tetragonal PbTiO3 [P4mm], +3% uniaxial strain along [001] | GW (G0W0@PBE) (remark: doubtful: the step to a band edge, which was taken from another method's bands, may not hold here) | calculated E$_{g}$^dir 4.164 eV